First-principles data

r2SCAN predicts that the beryllium molybdenum oxide Be15MoO16 in Cm, No. 8 has a density of 3.44 g/cm³, an energy above competing phases of 199 meV/atom and a cohesive energy of 6.07 eV/atom.
r2SCAN gives the zirconium nickel arsenide Zr2Ni3As3 in Pnma, No. 62 a bulk modulus of 160 GPa.